Mo-Ni-Zn compound MoNi2Zn (space group P4/mmm); DFT (LDA) (remark: doubtful: it includes the strain energy of another functional's geometry); enthalpy of formation: -0.19 eV per atom
Ti-Al-Ru compound Ti2Al3Ru3 (space group R-3m); PET-OMat-S (machine-learned potential); enthalpy of formation: -0.41 eV per atom
CuIn3As2Se2 (space group P-4m2); PET-MAD-S 1.6 (machine-learned potential); enthalpy of formation: -0.46 eV per atom
Zr-Cu-Au compound Zr2CuAu3 (space group P4mm); DFT-r2SCAN; enthalpy of formation: -0.51 eV per atom
Co-Pt compound CoPt4 (space group I4/mmm); DFT-PBEsol; enthalpy of formation: -0.05 eV per atom
Co-Sn-Al compound CoSnAl2 (space group Cmcm); DFT-r2SCAN; enthalpy of formation: -0.11 eV per atom
silver lanthanum oxide AgLaO2 (space group R-3m); SevenNet-0 (machine-learned potential); enthalpy of formation: -2.24 eV per atom
Hf-Ta-Fe compound Hf3TaFe4 (space group P4/mmm); DFT-HSE06 (remark: doubtful: it includes the strain energy of another functional's geometry); enthalpy of formation: 0.12 eV per atom
GaAl2C (space group R-3m); MACE-MPA-0 (machine-learned potential); enthalpy of formation: 0.02 eV per atom
cadmium zinc tin oxide CdZnSnO4 (space group Pmma); MACE-MPA-0 (machine-learned potential); enthalpy of formation: -1.56 eV per atom
V-Pt-Ag compound VPt5Ag2 (space group I4/mmm); DFT-PBEsol; enthalpy of formation: -0.24 eV per atom
La3Ag3Sb4 (space group I-43d); DFT-PBEsol; enthalpy of formation: -0.82 eV per atom
Fe5Si (space group P-3m1); mBEEF (remark: doubtful: it includes the strain energy of another functional's geometry); enthalpy of formation: -0.19 eV per atom
cobalt platinum germanide CoPt2Ge4 (space group C2/m); DFT-r2SCAN; enthalpy of formation: -0.29 eV per atom
Zn4SnSiO8 (space group P3m1); DFT-PBEsol; enthalpy of formation: -1.63 eV per atom
WMn2AlB4 (space group Pmmm); DFT-PBEsol; enthalpy of formation: -0.41 eV per atom
Bi2YS4Cl (space group C2/m); LAK (remark: doubtful: it includes the strain energy of another functional's geometry); enthalpy of formation: -1.19 eV per atom
rubidium thulium oxide RbTmO2 (space group R-3m); OFR2; enthalpy of formation: -2.57 eV per atom
CuO2 (space group R-3m); DFT (LDA); enthalpy of formation: -0.32 eV per atom
ZrNbSn2S8 (space group Pm); MS0 (remark: doubtful: it includes the strain energy of another functional's geometry); enthalpy of formation: -0.82 eV per atom
titanium tungsten oxide Ti2W3O12 (space group Pbcn); r2SCAN+D3(BJ)-ATM; enthalpy of formation: -2.55 eV per atom
C4H8N2Se4 (space group C2/m); r2SCAN+D3(BJ); enthalpy of formation: 0.06 eV per atom
tin sulfide Sn6S5 (space group C2/m); DFT-r2SCAN; enthalpy of formation: -0.28 eV per atom
LiTiPb2O6 (space group R3); BLYP (remark: doubtful: it includes the strain energy of another functional's geometry); enthalpy of formation: -1.73 eV per atom
barium gold silver germanide BaAuAgGe2 (space group I-4m2); DFT-PBEsol; enthalpy of formation: -0.46 eV per atom
Ti2ZrS2Se4 (space group P3m1); DFT (LDA) (remark: doubtful: it includes the strain energy of another functional's geometry); enthalpy of formation: -1.25 eV per atom
In2B2N3P (space group R3m); rev-vdW-DF2; enthalpy of formation: -0.03 eV per atom
BaBiLiSSe2 (space group Cmcm); rSCAN (remark: doubtful: it includes the strain energy of another functional's geometry); enthalpy of formation: -1.37 eV per atom
CaMn2O8 (space group P-3m1); r2SCAN+D3(BJ); enthalpy of formation: -1.65 eV per atom
RuRhNiAg (space group Cmm2); DFT-r2SCAN; enthalpy of formation: 0.40 eV per atom
Au-Cu-In compound Au7Cu2In2 (space group Immm); DFT-r2SCAN; enthalpy of formation: -0.11 eV per atom
Ru6PtPd (space group Fm-3m); PET-OMat-S (machine-learned potential); enthalpy of formation: 0.16 eV per atom